Calculated properties

crystal; space group; case; functional; remark; magnetic moment per atom [μB per atom]
L12 GaFe3; -; -; DFT (LDA); -; 1.66
full-Heusler InCo2Fe; -; +2% uniaxial strain along [111], other dimensions held; DFT-PBEsol; -; 1.28
NiPtCoAl; Pmm2; -; DFT-PBEsol; doubtful; 0.38
NiCo2Fe3; Cmmm; -; revPBE; -; 2.08
CrTi4N5; I4/m; -; LAK; -; 0.24
CuMnVO4; Cmcm; -; DFT (r2SCAN); -; 0.00
NiCoPBr; P3m1; -; revPBE; -; 0.50
Ni3Pd2CoFe2; C2/m; +1.6% biaxial strain in the (010) plane; DFT-PBEsol; -; 1.27
RuAsBr; P-6m2; -; rev-vdW-DF2; -; 0.55
Co7Fe; Fmmm; -2% biaxial strain in the (010) plane; DFT-PBE; -; 1.75
Co7Fe9; Pm-3m; -1.6% uniaxial strain along [110]; DFT-PBE; -; 2.29
T′-Pr2CuO4; I4/mmm; +1.6% biaxial strain in the (001) plane; DFT-PBE; -; 0.50